Simulation summary

| Formula | Symmetry | System | Method | Remark | Result |
|---|---|---|---|---|---|
| cobalt disilicide | Fm-3m, no. 225 | unsupported (111) film with a thickness of 0.61 nm, made, 6 atomic layers thick, terminated on each side by Si 0.77 Å above the next Co plane before relaxation, ordered top-side N adsorption at 8.2×10¹⁴ atoms/cm² | RPBE on rescaled r²SCAN geometries | this method missed its lab check on elements' work functions | electron work function W, mean of the top and bottom sides 5.33 eV |
| Rh | Fm-3m | free-standing 1.1 nm thick (111) film, 5 atomic layers, with 8 H atoms/nm² adsorbed in an ordered layer on the top face | RPBE on rescaled r²SCAN geometries | this method missed its lab check on elements' work functions | electron work function W, mean of the top and bottom sides 5.06 eV |
| O adlayer on the Si-terminated t-WSi2(112) surface | - | in-plane cell area 1.24 nm² | rev-vdW-DF2 | lies above a mixture of thinner and denser layers in rev-vdW-DF2 | electron work function at a surface coverage of 2.4 nm⁻² 4.71 eV; mean net charge per adsorbate from Bader analysis, coverage 2.4 per nm² -1.60 e; electron work function at a surface coverage of 4.8 nm⁻² 5.00 eV; mean net charge per adsorbate from Bader analysis, coverage 4.8 per nm² -1.62 e |
| coherent epitaxial V layer on an fcc Co(100) substrate | - | film thickness of 3 monolayers | r²SCAN+rVV10 | - | surface work function 5.01 eV; nearest-neighbour distance between first-layer atoms and substrate Co atoms 2.64 angstrom; mean Bader charge per first-layer atom 0.32 e; absolute Hirshfeld spin moment per atom of the top layer 0.30 Bohr magnetons; d-band center of the topmost atomic layer (E_F = 0) 0.75 eV |
| intermetallic PtAl | P213, no. 198 | unsupported (110) film with a thickness of 0.34 nm, made, 6 atomic layers, Al termination on both faces, as-cut d_12 = 0.65 Å to the mixed Al/Pt subsurface layer | PBEsol on rescaled r²SCAN geometries | this method missed its lab check on elements' work functions | Φ 4.51 eV |
| initially bare RuAl(110), after adsorbing 4.0 I per nm² | - | 1.00 nm² cell | RPBE//r²SCAN+rVV10 | r2SCAN+rVV10 missed its lab check on level shifts; r2SCAN+rVV10's magnetism here may be an artefact | surface work function 4.42 eV; work function change relative to the unmodified surface -0.17 eV |
| an adlayer of TiCp on Si-terminated C49-TiSi2(021) (axes a < c < b) | - | 1.36 nm² cell | rev-vdW-DF2 | - | electron work function at a surface coverage of 2.9 nm⁻² 4.19 eV; mean net charge per adsorbate from Bader analysis, coverage 2.9 per nm² 0.71 e |
| Cd adatom on free-standing graphene with a divacancy | - | adsorption geometry, 70-atom sheet under periodic boundary conditions | r²SCAN+rVV10 | - | adatom-side work function 4.50 eV |
| clean Ir(100) | - | surface area of 1.18 nm² per cell | r²SCAN+rVV10 | - | surface work function 5.73 eV |
| initially bare W(110), after adsorbing 10.6 F per nm² | - | 0.85 nm² cell | RPBE//r²SCAN+rVV10 | r2SCAN+rVV10 missed its lab check on level shifts | surface work function 5.30 eV; work function change relative to the unmodified surface 0.65 eV |
| adlayer of NH3 on the Si-terminated (111) surface of NiSi2 | - | in-plane cell area 1.15 nm² | rev-vdW-DF2 | - | electron work function at a surface coverage of 5.2 nm⁻² 2.23 eV; mean net charge per adsorbate from Bader analysis, coverage 5.2 per nm² -0.15 e |
| Cu(110) + 8.4 S/nm² (adsorbed on the bare surface) | - | surface area of 0.72 nm² per cell | RPBE//r²SCAN+rVV10 | a rebuilt layer, which a real surface needn't reach; r2SCAN+rVV10 missed its lab check on level shifts | surface work function 5.04 eV; work function change relative to the unmodified surface 0.74 eV |
| molybdenum disilicide | I4/mmm, no. 139 | unsupported (110) film with a thickness of 1.13 nm, made, 5 atomic layers thick, top surface covered by an ordered fluorine overlayer at 5.6 atoms nm⁻² | RPBE on rescaled r²SCAN geometries | this method missed its lab check on elements' work functions | electron work function W, mean of the top and bottom sides 4.71 eV |
| coherently strained V on Rh(111) | - | 1 ML coverage | r²SCAN+rVV10 | the slab's magnetism may be an artefact | surface work function 4.41 eV; nearest-neighbour distance between first-layer atoms and substrate Rh atoms 2.54 angstrom; mean Bader charge per first-layer atom 0.44 e; absolute Hirshfeld spin moment per atom of the top layer 1.22 Bohr magnetons; d-band center of the topmost atomic layer (E_F = 0) 0.39 eV |
| NH2 adsorbed on Al/Sc-terminated Al3Sc(111) | - | in-plane cell area 1.16 nm² | rev-vdW-DF2 | - | electron work function at a surface coverage of 0.9 nm⁻² 4.13 eV; mean net charge per adsorbate from Bader analysis, coverage 0.9 per nm² -0.81 e; electron work function at a surface coverage of 3.4 nm⁻² 3.32 eV; mean net charge per adsorbate from Bader analysis, coverage 3.4 per nm² -0.83 e; electron work function at a surface coverage of 5.2 nm⁻² 2.98 eV; mean net charge per adsorbate from Bader analysis, coverage 5.2 per nm² -0.83 e |
| SiH adlayer on the Mo(321) surface | - | in-plane cell area 1.11 nm² | rev-vdW-DF2 | at best metastable in rev-vdW-DF2 | electron work function at a surface coverage of 16.2 nm⁻² 4.38 eV; mean net charge per adsorbate from Bader analysis, coverage 16.2 per nm² -0.11 e |